Simulation summary

## free-standing HfO<sub>2</sub> slab (parent phase: monoclinic P21/c, orientation: (101), cation layers: 8), with 2 adsorbed H<sub>2</sub>O per face in a 41 Å² surface unit cell
r²SCAN+rVV10 results
remark: not checked against measurements
effective CN in cation plane 1, numbered from the surface inward and averaged over both faces: 5.8
effective CN in cation plane 2, numbered from the surface inward and averaged over both faces: 6.7
effective CN in cation plane 3, numbered from the surface inward and averaged over both faces: 6.65
effective CN in cation plane 4, numbered from the surface inward and averaged over both faces: 6.7

## free-standing Hf<sub>0.5</sub>Zr<sub>0.5</sub>O<sub>2</sub> slab (parent phase: monoclinic P21/c, orientation: (-111), cation layers: 5), cations ordered in alternating Hf and Zr planes, 3 HCl per surface, in-plane cell area 44 Å²
r²SCAN+rVV10 results
remark: not checked against measurements
effective CN in cation plane 1, numbered from the surface inward and averaged over both faces: 6.65
effective CN in cation plane 2, numbered from the surface inward and averaged over both faces: 6.7
effective CN in cation plane 3, numbered from the surface inward and averaged over both faces: 6.7

## unsupported 8-cation-layer ZrO<sub>2</sub> (100) slab cleaved from the tetragonal P42/nmc phase, planes indexed using lattice constants 3.6, 3.6, 5.2 Å, after adsorption of 1 NH<sub>3</sub> on each face of the 37 Å² cell
r²SCAN+rVV10 results
remark: not checked against measurements; it may have no barrier to the lower form; sensitive to the arrangement of H; only metastable
effective coordination number in cation layer 1, counted from the surface with the higher vacuum level: 5.7
effective coordination number in cation layer 2, counted from the surface with the higher vacuum level: 6.3
effective coordination number in cation layer 3, counted from the surface with the higher vacuum level: 7.1
effective coordination number in cation layer 4, counted from the surface with the higher vacuum level: 6.7
effective coordination number in cation layer 5, counted from the surface with the higher vacuum level: 6.8
effective coordination number in cation layer 6, counted from the surface with the higher vacuum level: 6.4